Simulation summary

* LiAsO3 in R3c: r2SCAN+U magnetic moment 0.00 μB per atom
* PbSO3 in R3m: r2SCAN+rVV10 magnetic moment 0.00 μB per atom
* CeB2C in R-3m: r2SCAN meta-GGA magnetic moment 0.00 μB per atom
* Cr2TiS4 in Cm: r2SCAN meta-GGA (remark: the magnetic order is undecided) magnetic moment 0.28 μB per atom
* KZnAl2As3 in P4_2/mmc: r2SCAN+rVV10 magnetic moment 0.00 μB per atom
* Co3Al3Si4 in Im-3m: DFT (PBE) magnetic moment 0.00 μB per atom
* MgMnCl4 in P2/c: r2SCAN+U (remark: the magnetic order is undecided) magnetic moment 0.00 μB per atom
* Pb2Ge5O12 in R-3: r2SCAN+rVV10 magnetic moment 0.00 μB per atom
* Hg5Al2Cl8 in P-1: r2SCAN+D4 magnetic moment 0.00 μB per atom
* Ce2SbN2 in I4/mmm: r2SCAN meta-GGA magnetic moment 0.00 μB per atom
* Sc3Mn3Fe10As8 in P4mm: r2SCAN meta-GGA magnetic moment 0.00 μB per atom
* WBe2C2 in P6_3/mmc: r2SCAN+rVV10 magnetic moment 0.00 μB per atom
* Yb2FeAl3 in R-3m: r2SCAN meta-GGA magnetic moment 0.41 μB per atom
* K2PtI4Cl2 in I4/mmm: r2SCAN+rVV10 magnetic moment 0.00 μB per atom
* KNaHgTe2 in I-4m2: r2SCAN meta-GGA magnetic moment 0.00 μB per atom
* Cs3TlCl6 in R-3c: r2SCAN+rVV10 magnetic moment 0.00 μB per atom